We ran HISS on neutral C at an interstitial site (C_{i}) in La6PtSe3S2 (space group P-1, no. 2) (cell size N_atoms = 36) and found that its D(E) averaged from about 0.4 eV below to about 0.4 eV above EF is 0.402 states/eV per atom.